Simulation summary

1. ZrTiCu2 (1 1 0) surface (P4/mmm), 8.9 Å thick layer: MACE-MPA-0 (machine-learned potential) surface formation energy 1.49 J m-2
2. CuPt-type InGaAs2 (11-20) surface, 12.5 Å thick layer: PBEsol computed energy gap 0.73 eV; vs experiment: Ga0.5In0.5As (alloy): band gap = 0.8 eV (polycrystal, 100 K, direct, n = 5e16 to 2.5e18 cm-3, photoconductivity)
3. L12 Fe3Pd: PBE D(E) averaged from about 0.4 eV below to about 0.4 eV above EF 1.099 states/eV per atom, degree of spin polarisation around EF -63.50 %, largest atomic spin magnetic moment 2.718 Bohr magnetons
4. half-Heusler VCoSn: PBE computed energy gap 0.64 eV